Ti3Mo3Co7 (R3m) by MACE-MPA-0 (machine-learned potential) (remark: without LO-TO splitting) -> highest-frequency Γ mode without LO–TO splitting 306 cm⁻¹
SnTiSr₂O₆ (I4/m), under 8 GPa pressure by DFT-PBE -> lowest zone-center optical phonon frequency (negative if imaginary) -29.30 cm⁻¹, average high-frequency dielectric constant 4.901, n_avg (long-wavelength limit, mean over directions) 2.214, refractive index difference ne − no 0.020
GaInAu₂O₄ (C2/m), uniaxial strain ε = -3% along [001] by DFT-r2SCAN -> average volume per atom 13.2 Å3/atom
CrMoN2 (P-3m1), P-3m1 order with 62% unlike pairs by DFT-r2SCAN (remark: doubtful) -> largest atomic spin magnetic moment 1.992 μB
Cu₃AgO₂ (R3̄m) by DFT-PBEsol -> mh* (harmonic average over directions) 0.479 mₑ, VRH shear modulus G 10.69 GPa, VRH-averaged elastic modulus E 30.83 GPa, c11 108.7 GPa, c12 69.50 GPa
CuSnO3 (R32) by RPBE (remark: doubtful: it includes the strain energy of another functional's geometry) -> formation energy -0.82 eV/atom
Pb₂MnNbSi₂ (C2/m) by SCAN -> DOS within ~0.2 eV of EF 0.494 states/eV per atom, spin polarization around the Fermi energy -22.49 %, largest atomic spin magnetic moment 3.940 μB
MoZrN₂ (Pmm2) by SevenNet-0 (machine-learned potential) -> average volume per atom 11.2 Å3/atom